| crystal | symmetry | system | method | remark | result |
|---|---|---|---|---|---|
| MnSe | P63mc | (11-20) surface, ending in MnSe over MnSe, from the bulk band edges | HSE06 | - | electron affinity 3.32 eV |
| rhombohedral Sn₂TeBr₂ | R3̄m, No. 166 | - | r2SCAN+rVV10 | - | volume 33.1 Å³/atom |
| Hf₀.₇₃₃Ti₀.₂₆₇N | Fm3̄m, No. 225 | random solid solution | r2SCAN | - | mixing energy 13.7 meV/atom; interaction parameter 0.140 eV per shared site; density 11.78 g/cm³; volume above Vegard's law 1.1 % |
| monoclinic Ag₃AlF₆ | C2/m, No. 12 | - | r2SCAN | - | nearest neighbours (Al–F) 1.81 Å; nearest neighbours (Ag–F) 2.30 Å |
| (101̄0) hexagonal YNiP surface | P6₃/mmc, No. 194 | terminated by 0.5 Y (out of 2 Y), with Ni (out of NiP), P (out of NiP), 1.5 Y (out of 2 Y) and NiP beneath | r2SCAN | - | tensile surface stress averaged over directions -0.6 N/m |
| tetragonal MgCuAs | P4/nmm, No. 129 | Zn dopant on a Cu site | HSE06 | further charges may be stable | transition level above valence band (+1/0) 0.22 eV; transition level below conduction band (+1/0) 0.01 eV |
| cubic Ti₄C₃N | Pm3̄m, No. 221 | isolated Al solute atom | r2SCAN | it replaces Ti; with a chemical potential of -2.0 eV for the replaced atom | heat of solution from its element 0.58 eV |
| (011) orthorhombic Ca₂PdZn₂ surface | Immm, No. 71 | Ca-terminated, with Zn beneath | r2SCAN | - | outer atoms move out from slab middle (Ca) 0.04 Å |